Simulation summary

formula & space group & system & functional & calculated energy band gap [eV] \\
\hline
O$_{6}$Sc$_{2}$Sr$_{3}$ & I4/mmm, no. 139 & +2.4% (001) biaxial strain & r2SCAN+rVV10 & 3.10 \\